* amorphous In-Ga-Zn oxide (In:Ga:Zn = 4:1:1), O atom (neighbours Ga at 1.81 Å (which has 4 O), Zn at 1.96 Å (4 O), In at 2.11 Å (6 O)), defect-free, quenched sample 7, rearranged to a lower form, 1 eV broadening, energy scale calibrated to ZnO's measured peak: r2SCAN with half a core hole (remark: such values missed their lab check; a learned potential made the glass) oxygen K-edge photoabsorption onset (defined by σ reaching 0.25 Mb) 532.12 eV, centre of gravity of the oxygen K-edge X-ray absorption spectrum over 528–548 eV 538.64 eV, O K-edge absorption peak energy (single peak) 537.7 eV
* amorphous InGaZnO<sub>4</sub> generated with a cooling rate of 3 K/ps, O atom (neighbours Ga at 1.77 Å (which has 3 O), Zn at 1.96 Å (4 O), In at 2.19 Å (5 O); 3.48 Å from the defect) at an O vacancy (charge +2; the missing O was bonded to 1 Ga and 2 Zn; nearest metals Zn at 2.2 Å, Ga at 2.7 Å, Zn at 2.8 Å, Zn at 3.0 Å and Ga at 3.5 Å), 1 eV line broadening, absolute energy scale set by the measured peak of ZnO: r2SCAN with a full core hole (remark: such values missed their lab check; a learned potential made the glass; includes a lasting rearrangement of the glass) oxygen K-edge photoabsorption onset (defined by σ reaching 0.25 Mb) 531.58 eV, centre of gravity of the oxygen K-edge X-ray absorption spectrum over 528–548 eV 538.57 eV, O K-edge XAS peak position (1st of 5 peaks) 533.0 eV, energy of the 2nd of 5 peaks in the O K-edge XANES 535.1 eV, hν at O K-edge XAS peak 3 of 5 537.3 eV, O K-edge NEXAFS peak position (4th of 5) 538.8 eV